First-principles data

crystal	space group	system	functional	remark	calculated E_gap [eV]
Mg2MnPd3	P-3m1	(10-10) facet, 11.4 Å film	DFT-HSE06	not the ground state	0.00
ZrMnRh2	Fm-3m	(110) facet, 4.4 Å film	PBEsol+DMFT	-	0.00
In3S4	C2/m	-	BEEF-vdW	-	0.00
orthorhombic perovskite SrNbO3	-	-	DFT-PBEsol	-	0.00
Ti5Nb	Amm2	-	BEEF-vdW	-	0.00
SrLaAsS	R3m	(11-20) facet, 8.6 Å film	SCAN+rVV10	-	1.23
MgHgO2	C2/c	(001) facet, 8.0 Å film	DFT-HSE06	-	3.73
Pt5Cu4	I4/mmm	(100) facet, 8.1 Å film	DFT-PBEsol	-	0.00
Hf3ZrS8	R-3m	free-standing 2D crystal, 2 layers	N12-SX	-	2.03
PtV2Se6	C2/m	free-standing 2D crystal, 2 layers	HISS	-	0.00
CoCu4NiAl6	P2/m	-	vdW-DF-C09	-	0.00
D0a NbPt3	-	-	DFT-HSE06	-	0.00